Computed values

PBE+D3(BJ) predicts that InF3 (Pm-3m) (remark: doubtful: it includes the strain energy of another functional's geometry) has a relative energy vs. the R-3c polymorph of 23.57 meV atom⁻¹.